First-principles data

Q: What does r2SCAN molecular dynamics give for one impact of a neutral 25 eV Br atom on clean Si(100) (p(2×2), buckled dimers) (normal impact on a slab at 0 K, aimed 0.1 Å away from the topmost Si, with a top Si atom 0.10 Å off the incident axis and another Si, 1.4 Å deep, 1.82 Å off it) (remark: one trajectory, not a mean)?
A: The maximum depth d_max of Br below the topmost host atom (negative above it) is 2.05 Å, the nearest approach of the impinging particle to any silicon atom is 1.60 Å and the maximum Si recoil energy in the slab is 19.06 eV.